{"formula": "3C-SiC", "sg": "F-43m", "case": "K on C's site, charge +3, no free-carrier scattering, 1e20 defects/cm³", "xc": "HSE06 (partly with r2SCAN force constants) + T-matrix and Boltzmann transport", "remark": "the same calculation in r2SCAN missed its lab check on dopants that give free carriers; the defect's scattering is probably a little low; may not be converged in the phonon mesh; from a small supercell, whose images affect the defect strongly", "lattice thermal conductivity (T = 300 K, boundary mean free path Λb = 20 nm) [W m⁻¹ K⁻¹]": 28.5, "lattice thermal conductivity (T = 300 K, boundary mean free path Λb = 100 nm) [W m⁻¹ K⁻¹]": 61.1, "lattice thermal conductivity (T = 300 K, boundary mean free path Λb = 1000 nm) [W m⁻¹ K⁻¹]": 101}
{"formula": "Ga1 In1 O4 Zn1", "sg": "R3m, #160", "case": "P at the In position (P_In), ordered host, defect charge +2, defect density 1E20/cm³, carrier scattering of phonons omitted, direction-averaged", "xc": "PBEsol (partly with r2SCAN force constants) + T-matrix and Boltzmann transport", "remark": "the same calculation in r2SCAN missed its lab check on dopants that give free carriers; the defect's scattering is probably a little low; the real, disordered material conducts heat much less well", "κL (300 K, defect IFC perturbation only) [W m⁻¹ K⁻¹]": 19.6}
{"formula": "wurtzite AlN", "sg": "P63mc", "case": "interstitial Mo, neutral, averaged over directions", "xc": "HSE06 (partly with r2SCAN force constants) + T-matrix and Boltzmann transport", "remark": "the same calculation in r2SCAN missed its lab check; from a small supercell, whose images affect the defect strongly", "lattice thermal conductivity κL (300 K, 1e17 defects/cm³) [W m⁻¹ K⁻¹]": 339, "kL (300 K, defect conc. 1e18 cm⁻³) [W m⁻¹ K⁻¹]": 331, "κL at room temperature with 1 × 10¹⁹ defects/cm³ [W m⁻¹ K⁻¹]": 269, "κ_latt(300 K) at a defect concentration of 1×10²⁰ cm⁻³ [W m⁻¹ K⁻¹]": 122, "lattice thermal conductivity (LTC) with 1 × 10^21 defects/cm^3 at room temperature [W m⁻¹ K⁻¹]": 36.0}
{"formula": "α-Ga2O3", "sg": "R-3c", "case": "vacancy on O's site, charge +2, no free-carrier scattering, 1e20 defects/cm³", "xc": "HSE06 (partly with r2SCAN force constants) + T-matrix and Boltzmann transport", "remark": "the same calculation in r2SCAN missed its lab check on dopants that give free carriers; the defect's scattering is probably a little low; the change in the bonds probably reaches beyond the atoms calculated; a lower structure may have been missed; this charge state may not be the stable one", "in-plane (⊥ c) lattice thermal conductivity at room temperature [W m⁻¹ K⁻¹]": 12.2, "lattice contribution to the thermal conductivity in the c direction at room temperature [W m⁻¹ K⁻¹]": 13.3}